First-principles data

Compound  System  Functional  Remark  Zn 1s BE shift (initial state only) vs. mean Zn BE of the defect-free film [eV]  Initial-state chemical shift of the Zn 1s XPS binding energy from the same atom's defect-free value [eV]
non-crystalline In-Zn oxide of metal composition In:Zn = 1:3  Zn atom (bonded to 4 O; 3.94 Å from the defect) at an O vacancy holding two H (charge +2; as one H on metal and a hydroxyl; the missing O was bonded to 3 In and 1 Zn; nearest metals Zn at 2.1 Å, In at 2.1 Å, In at 2.2 Å, In at 2.7 Å and Zn at 2.8 Å)  r2SCAN meta-GGA  not checked against measurements; a learned potential made the glass; without the cell's charged background, about 0.2 eV higher per unit of positive charge; with the core hole its sign may differ  0.07  0.00
a-InGaZnO4 (cooling rate 270 K/ps)  Zn atom (bonded to 4 O; 3.93 Å from the defect) (the lower in shift of 2 such) at an O vacancy holding one H (charge +1; as H on metal; the missing O was bonded to 1 In, 1 Ga and 2 Zn; nearest metals Zn at 1.6 Å, In at 2.2 Å, Zn at 2.6 Å, Ga at 3.1 Å and In at 3.4 Å)  r2SCAN meta-GGA  not checked against measurements; a learned potential made the glass; includes a lasting rearrangement of the glass; without the cell's charged background, about 0.2 eV higher per unit of positive charge; with the core hole its sign may differ  -0.21  -0.23
In-Ga-Zn oxide (amorphous, 2:1:2 metal atomic ratio)  Zn atom (bonded to 4 O; 3.26 Å from the defect) at an O vacancy (charge +2; the missing O was bonded to 1 Ga and 3 Zn; nearest metals Ga at 2.1 Å, Zn at 2.2 Å, Zn at 2.3 Å, Zn at 2.7 Å and Zn at 3.2 Å)  r2SCAN meta-GGA  not checked against measurements; a learned potential made the glass; includes a lasting rearrangement of the glass; without the cell's charged background, about 0.2 eV higher per unit of positive charge; with the core hole its sign may differ  0.05  0.29
In-Ga-Zn oxide (amorphous, 5:1:6 metal atomic ratio)  Zn atom (bonded to 4 O; 3.28 Å from the defect) at interstitial H (charge -1; as H on metal; nearest metals Ga at 1.6 Å, Ga at 2.4 Å, Zn at 2.4 Å, Zn at 2.9 Å and In at 3.2 Å)  r2SCAN meta-GGA  not checked against measurements; a learned potential made the glass; usually not the lowest form at this charge; without the cell's charged background, about 0.2 eV higher per unit of positive charge; with the core hole its sign may differ  0.10  0.03
amorphous In-Ga-Zn oxide (In:Ga:Zn = 1:3:6)  Zn atom (bonded to 4 O; 3.19 Å from the defect) at interstitial H (charge +1; as a hydroxyl; nearest metals Zn at 2.5 Å, In at 2.5 Å, Zn at 2.8 Å, In at 2.8 Å and Zn at 2.8 Å)  r2SCAN meta-GGA  not checked against measurements; a learned potential made the glass; without the cell's charged background, about 0.2 eV higher per unit of positive charge; with the core hole its sign may differ  -0.25  0.15
non-crystalline In-Zn oxide of metal composition In:Zn = 1:1  Zn atom (bonded to 4 O; 3.75 Å from the defect) at an O vacancy (charge 0; the missing O was bonded to 1 In and 3 Zn; nearest metals In at 1.7 Å, Zn at 1.7 Å, Zn at 1.7 Å, Zn at 2.6 Å and Zn at 3.3 Å)  r2SCAN meta-GGA  not checked against measurements; a learned potential made the glass; with the core hole its sign may differ  -0.10  0.09
non-crystalline Ga-Zn oxide of metal composition Ga:Zn = 1:1  Zn atom (neighbours O at 1.88, 1.94, 1.99 and 2.17 Å; nearest metal Zn at 2.91 Å; 2.65 Å from the defect) at an O vacancy (charge +2; the missing O was bonded to 2 Ga and 1 Zn; nearest metals Zn at 2.7 Å, Ga at 2.7 Å, Ga at 3.1 Å, Zn at 3.7 Å and Ga at 3.8 Å)  r2SCAN meta-GGA  not checked against measurements; a learned potential made the glass; without the cell's charged background, about 0.2 eV higher per unit of positive charge; with the core hole its sign may differ  0.23  0.42
In-Ga-Zn oxide (amorphous, 2:1:1 metal atomic ratio)  Zn atom (bonded to 5 O; to 4 O without the defect; 3.50 Å from the defect) at an O vacancy (charge 0; the missing O was bonded to 4 In; nearest metals In at 1.9 Å, In at 2.2 Å, In at 2.6 Å, In at 2.7 Å and Zn at 3.2 Å)  r2SCAN meta-GGA  not checked against measurements; a learned potential made the glass; with the core hole its sign may differ  -0.11  0.12
In-Ga-Zn oxide (amorphous, 1:1:2 metal atomic ratio)  Zn atom (bonded to 5 O; to 4 O without the defect; 3.89 Å from the defect) at an O vacancy holding one H (charge +1; as H on metal; the missing O was bonded to 1 In, 1 Ga and 2 Zn; nearest metals Zn at 1.9 Å, Ga at 1.9 Å, In at 2.2 Å, Zn at 2.4 Å and In at 3.4 Å)  r2SCAN meta-GGA  not checked against measurements; a learned potential made the glass; without the cell's charged background, about 0.2 eV higher per unit of positive charge; with the core hole its sign may differ  0.09  -0.09
In-Ga-Zn oxide (amorphous, 1:1:4 metal atomic ratio)  Zn atom (bonded to 4 O; 2.55 Å from the defect) at an O vacancy holding two H (charge +2; as one H on metal and a hydroxyl; the missing O was bonded to 1 Ga and 2 Zn; nearest metals Ga at 1.8 Å, Zn at 1.9 Å, Zn at 2.9 Å, Ga at 3.3 Å and Zn at 3.4 Å)  r2SCAN meta-GGA  not checked against measurements; a learned potential made the glass; without the cell's charged background, about 0.2 eV higher per unit of positive charge; with the core hole its sign may differ  -0.20  0.21
In-Ga-Zn oxide (amorphous, 3:1:2 metal atomic ratio)  Zn atom (bonded to 3 O; to 4 O without the defect; 1.58 Å from the defect) at an O vacancy (charge 0; the missing O was bonded to 3 In and 1 Zn; nearest metals Zn at 1.6 Å, In at 1.9 Å, In at 2.5 Å, In at 2.9 Å and In at 3.1 Å)  r2SCAN meta-GGA  not checked against measurements; a learned potential made the glass; it may ionize in a larger cell; with the core hole its sign may differ  0.85  0.58
In-Ga-Zn oxide (amorphous, 5:1:3 metal atomic ratio)  Zn atom (bonded to 4 O; 3.95 Å from the defect) at an O vacancy holding two H (charge +2; as one H on metal and a hydroxyl; the missing O was bonded to 3 In and 1 Ga; nearest metals Ga at 1.8 Å, In at 2.3 Å, In at 2.3 Å, In at 2.3 Å and In at 3.5 Å)  r2SCAN meta-GGA  not checked against measurements; a learned potential made the glass; without the cell's charged background, about 0.2 eV higher per unit of positive charge; with the core hole its sign may differ  0.19  0.01
non-crystalline In-Zn oxide of metal composition In:Zn = 1:5  Zn atom (with a share of the trapped electrons; neighbours O at 2.01, 2.02 and 2.11 Å; nearest metal Zn at 2.54 Å; 2.5 Å from the defect) at an O vacancy holding one H (charge -1; as H on metal; the missing O was bonded to 1 In and 3 Zn; nearest metals Zn at 1.8 Å, Zn at 2.2 Å, In at 2.3 Å, Zn at 2.5 Å and Zn at 3.1 Å)  r2SCAN meta-GGA  not checked against measurements; a learned potential made the glass; it may ionize in a larger cell; metals trap two of the electrons, and in HSE06 such forms are almost never as stable as charge +1; without the cell's charged background, about 0.2 eV higher per unit of positive charge; with the core hole its sign may differ  0.93  0.90
In-Ga-Zn oxide (amorphous, 3:1:1 metal atomic ratio)  Zn atom (bonded to 4 O; to 5 O without the defect; 2.43 Å from the defect) at an O vacancy holding one H (charge +1; as H on metal; the missing O was bonded to 1 In and 3 Zn; nearest metals Zn at 2.0 Å, Zn at 2.1 Å, Zn at 2.4 Å, In at 2.5 Å and In at 3.0 Å)  r2SCAN meta-GGA  not checked against measurements; a learned potential made the glass; without the cell's charged background, about 0.2 eV higher per unit of positive charge; with the core hole its sign may differ  0.11  0.31
amorphous In-Ga-Zn oxide (In:Ga:Zn = 1:2:1)  Zn atom (bonded to 4 O and 1 H; to 4 O without the defect; 2.02 Å from the defect) at an O vacancy holding two H (charge 0; as two H on metals; the missing O was bonded to 1 In, 2 Ga and 1 Zn; nearest metals Zn at 1.9 Å, Ga at 2.0 Å, In at 2.2 Å, Ga at 3.0 Å and Ga at 3.2 Å)  r2SCAN meta-GGA  not checked against measurements; a learned potential made the glass; includes a lasting rearrangement of the glass; with the core hole its sign may differ  -0.30  0.13
non-crystalline In-Zn oxide of metal composition In:Zn = 2:1  Zn atom (bonded to 4 O; 2.60 Å from the defect) at interstitial H (charge -1; as a hydroxyl; nearest metals Zn at 2.6 Å, In at 2.7 Å, In at 2.8 Å, Zn at 2.9 Å and In at 3.1 Å)  r2SCAN meta-GGA  not checked against measurements; a learned potential made the glass; it may ionize in a larger cell; metals trap two of the electrons, and in HSE06 such forms are almost never as stable as charge +1; without the cell's charged background, about 0.2 eV higher per unit of positive charge; with the core hole its sign may differ  0.40  0.23
non-crystalline Ga-Zn oxide of metal composition Ga:Zn = 1:5  Zn atom (bonded to 4 O; to 3 O without the defect; 3.63 Å from the defect) at an O vacancy (charge +2; the missing O was bonded to 4 Zn; nearest metals Zn at 2.4 Å, Zn at 2.5 Å, Zn at 2.5 Å, Zn at 2.7 Å and Zn at 3.6 Å)  r2SCAN meta-GGA  not checked against measurements; a learned potential made the glass; without the cell's charged background, about 0.2 eV higher per unit of positive charge; with the core hole its sign may differ  0.33  -0.32
amorphous In-Ga-Zn oxide (In:Ga:Zn = 2:3:1)  Zn atom (bonded to 4 O; 3.79 Å from the defect) at interstitial H (charge -1; as H on metal; nearest metals Ga at 1.5 Å, Ga at 1.9 Å, Ga at 3.1 Å, Ga at 3.6 Å and In at 3.8 Å)  r2SCAN meta-GGA  not checked against measurements; a learned potential made the glass; usually not the lowest form at this charge; includes a lasting rearrangement of the glass; without the cell's charged background, about 0.2 eV higher per unit of positive charge; with the core hole its sign may differ  -0.26  -0.65
In-Ga-Zn oxide (amorphous, 2:1:3 metal atomic ratio)  Zn atom (bonded to 4 O; 3.08 Å from the defect) at an O vacancy (charge +2; the missing O was bonded to 1 In, 1 Ga and 2 Zn; nearest metals Zn at 1.8 Å, In at 2.1 Å, Zn at 2.5 Å, Ga at 2.7 Å and Zn at 3.1 Å)  r2SCAN meta-GGA  not checked against measurements; a learned potential made the glass; includes a lasting rearrangement of the glass; without the cell's charged background, about 0.2 eV higher per unit of positive charge; with the core hole its sign may differ  0.53  0.33
non-crystalline In-Zn oxide of metal composition In:Zn = 5:1  Zn atom (bonded to 4 O; to 5 O without the defect; 2.44 Å from the defect) at an O vacancy (charge 0; the missing O was bonded to 3 In and 1 Zn; nearest metals In at 1.8 Å, Zn at 2.4 Å, In at 2.6 Å, In at 2.7 Å and In at 3.0 Å)  r2SCAN meta-GGA  not checked against measurements; a learned potential made the glass; it may ionize in a larger cell; with the core hole its sign may differ  0.87  0.74